Computed values

| Formula | Symmetry | Case | Theory | Remark | Result |
|---|---|---|---|---|---|
| LiGaSi2O6 | C2/c | Mg on Ga's site | r2SCAN with HSE06 band edges | further charges may be stable; The perfect crystal gains by a distortion that a defect or a carrier set off in another calculation, so it is probably unstable at 0 K, and these numbers are for the undistorted form | charge-state transition level (0/-) referenced to the VBM 1.91 eV; charge-state transition level (0/-) under the CBM 4.60 eV |
| RbAuSe | Cmcm, #63 | Vac<sub>Se</sub> defect | DD-RSH-CAM | - | charge-state transition level (+/0) referenced to the VBM 0.40 eV; charge-state transition level (+/0) under the CBM 3.08 eV; charge-state transition level (0/2-) referenced to the VBM 3.23 eV; charge-state transition level (0/2-) under the CBM 0.26 eV |
| beta-SnSe | - | As<sub>Se</sub> defect | HSE06 | By its imaginary polar vibration the perfect crystal would distort at 0 K, and these numbers are for the undistorted form | charge-state transition level (0/-) referenced to the VBM 0.00 eV; charge-state transition level (0/-) under the CBM 0.48 eV |
| Ca<sub>3</sub>Al<sub>2</sub>O<sub>6</sub> | I4/mmm, #139 | Ca<sub>Al</sub> defect | r2SCAN with HSE06 band edges | further charges may be stable | charge-state transition level (0/-) referenced to the VBM 0.81 eV; charge-state transition level (0/-) under the CBM 3.39 eV |
| ordered Hg<sub>0.5</sub>Cd<sub>0.5</sub>Te | P3m1, #156 | F<sub>Te</sub> defect, Wyckoff position 1a (0, 0, 0.37) | r2SCAN+rVV10 with HSE06 band edges | further charges may be stable | charge-state transition level (+/-) referenced to the VBM 0.58 eV; charge-state transition level (+/-) under the CBM 0.04 eV |
| BaCuSF | P4/nmm, #129 | Mg<sub>Cu</sub> defect | r2SCAN with HSE06 band edges | - | charge-state transition level (+/-) referenced to the VBM 2.54 eV; charge-state transition level (+/-) under the CBM 0.22 eV |
| 2H-MoSeS | - | H<sub>i</sub> defect | r2SCAN+rVV10 with HSE06 band edges | - | charge-state transition level (+/0) referenced to the VBM 0.95 eV; charge-state transition level (+/0) under the CBM 0.41 eV; charge-state transition level (0/-) referenced to the VBM 1.32 eV; charge-state transition level (0/-) under the CBM 0.04 eV |
| YOF | Pnma, #62 | S<sub>F</sub> defect | HSE06 | further charges may be stable | charge-state transition level (3+/+) referenced to the VBM 1.43 eV; charge-state transition level (3+/+) under the CBM 5.23 eV; charge-state transition level (+/-) referenced to the VBM 2.26 eV; charge-state transition level (+/-) under the CBM 4.40 eV |
| ZnSc2S4 | Fd-3m | interstitial S | HSE06 | - | charge-state transition level (2+/+) referenced to the VBM 0.37 eV; charge-state transition level (2+/+) under the CBM 1.20 eV; charge-state transition level (+/0) referenced to the VBM 0.40 eV; charge-state transition level (+/0) under the CBM 1.17 eV |
| wurtzite-kesterite Cu<sub>2</sub>ZnSiS<sub>4</sub> | - | Al<sub>Zn</sub> defect | HSE06 | - | charge-state transition level (+/-) referenced to the VBM 2.47 eV; charge-state transition level (+/-) under the CBM 0.58 eV |
| β-Ga<sub>2</sub>O<sub>3</sub> | - | (Zn<sub>Ga</sub>–H<sub>i</sub>) defect complex | HSE06 | - | charge-state transition level (+/0) referenced to the VBM 0.66 eV; charge-state transition level (+/0) under the CBM 3.52 eV |
| ScIn(BO<sub>3</sub>)<sub>2</sub> | R-3, #148 | Vac<sub>B</sub> defect | r2SCAN with HSE06 band edges | - | charge-state transition level (2+/+) referenced to the VBM 1.21 eV; charge-state transition level (2+/+) under the CBM 4.76 eV; charge-state transition level (+/-) referenced to the VBM 2.51 eV; charge-state transition level (+/-) under the CBM 3.47 eV; charge-state transition level (-/2-) referenced to the VBM 2.75 eV; charge-state transition level (-/2-) under the CBM 3.22 eV |
| CuInHfS<sub>4</sub> | Imma, #74 | N<sub>S</sub> defect, Wyckoff site 8h, x = 0, y = 0.01, z = 0.25 | HSE06 | - | charge-state transition level (+/-) referenced to the VBM 0.20 eV; charge-state transition level (+/-) under the CBM 1.09 eV |
| Y<sub>2</sub>O<sub>2</sub>Te | I4/mmm, #139 | Vac<sub>Te</sub> defect | DD-RSH-CAM | further charges may be stable | charge-state transition level (2+/+) referenced to the VBM 1.74 eV; charge-state transition level (2+/+) under the CBM 0.19 eV; charge-state transition level (+/0) referenced to the VBM 1.88 eV; charge-state transition level (+/0) under the CBM 0.05 eV |
| tetragonal ZnP<sub>2</sub> | - | H<sub>i</sub> defect | HSE06 | - | charge-state transition level (+/-) referenced to the VBM 1.54 eV; charge-state transition level (+/-) under the CBM 0.61 eV |
| BiSbTe<sub>3</sub> | P2/m, #10 | Vac<sub>Bi</sub> defect | r2SCAN+rVV10 with HSE06 band edges | further charges may be stable | charge-state transition level (+/3-) referenced to the VBM 0.07 eV; charge-state transition level (+/3-) under the CBM 0.56 eV |